Ti4MnIr5 (space group P4/mmm); r2SCAN meta-GGA; local magnetic moment on Mn 3.98 Bohr magnetons
tetragonal PtNi2Cr (space group P4/mmm, No. 123); r2SCAN meta-GGA; local magnetic moment on Cr 2.85 Bohr magnetons; local magnetic moment on Ni -0.37 Bohr magnetons; local magnetic moment on Pt -0.12 Bohr magnetons
Rb3Li2PuF9 (space group P-3m1); r²SCAN+U; local magnetic moment on Pu 3.50 Bohr magnetons
YZrAu (space group P21/m); r2SCAN meta-GGA; local magnetic moment on Zr 0.25 Bohr magnetons
monoclinic NiAg2NaF6 (space group P21/c, No. 14); r²SCAN+U; local magnetic moment on Ag 0.32 Bohr magnetons; local magnetic moment on Ni 1.76 Bohr magnetons
monoclinic Zn2MgNaF8 (space group C2/m, No. 12); r2SCAN meta-GGA; local magnetic moment on Zn 0.17 Bohr magnetons
tetragonal Pt2RuTa (space group I4/mmm, No. 139); r2SCAN meta-GGA; local magnetic moment on Ta -0.09 Bohr magnetons; local magnetic moment on Ru 0.87 Bohr magnetons; local magnetic moment on Pt 0.21 Bohr magnetons
trigonal CsNpP2O8 (space group P-3, No. 147); r²SCAN+U; local magnetic moment on Np 1.87 Bohr magnetons